Calculated properties

an O vacancy with added Cl near the interface of amorphous SiO2 on amorphous InGaZnO4 (model 2), 5.7 Å into the amorphous SiO2 from interface 1; TASK (remark: one site in one model; shallow levels aren't counted); charge state stable throughout the band gap of amorphous InGaZnO$_4$: 1 e
oxygen vacancy near the a-HfO$_2$/a-InGaZnO$_4$ interface, at a depth of 4.4 Å in amorphous HfO$_2$ from interface 2, 3-fold coordinated by Hf; HISS (remark: one site in one model; shallow levels aren't counted; a lower structure may be missing); charge state stable throughout the band gap of amorphous InGaZnO$_4$: 2 e
H interstitial near the amorphous Al$_2$O$_3$/amorphous InGaZnO$_4$ interface, 0.5 Å inside a-InGaZnO$_4$ from interface 1, coordinated by 1 O (q = +1) or by 1 Ga and 1 Zn (q = -1); r²SCAN (remark: one site in one model; shallow levels aren't counted); charge state stable throughout the band gap of amorphous InGaZnO$_4$: 1 e